r²SCAN predicts that Sr3SiO5 in I4/mcm has a depth of the self-trapped hole's level of 1.88 eV, a hole self-trapping energy of 0.78 eV and a depth of the level of a hole self-trapped on O of 1.88 eV.
r²SCAN predicts that TaLaNaKO5 in P4/nmm has a depth of the self-trapped hole's level of 2.63 eV and a hole self-trapping energy of 0.976 eV.
r²SCAN predicts that SrGeO4H2 in Cc has a depth of the self-trapped hole's level of 2.68 eV and a hole self-trapping energy of 1.05 eV.
r²SCAN gives α-quartz GeO2 in P3_121 a depth of the self-trapped hole's level of 2.14 eV and a hole self-trapping energy of 0.813 eV.